With GGA-PBEsol, we obtain for the band of the Hf-O stretch of OH bonded to Hf (the 3rd highest in wavenumber of 3 such; 2 modes per cell) at the reacting site after the step O-HfCl(OH)2* + H2O → O-Hf(OH)3* + HCl (earlier: HfCl4 binds at O-H and loses Cl as HCl, then H2O replaces the grafted group's Cl with OH, releasing HCl (twice)) on hydroxylated α-cristobalite SiO₂(101) (single silanols, 4.9 OH/nm²) (simulation cell of 1.6 nm²) (remark: such values missed their lab check in r2SCAN+rVV10; the product may have lower forms; less sure, as it couples to atoms that were held) a harmonic freq. (intensity-weighted avg.) of 539 cm⁻¹.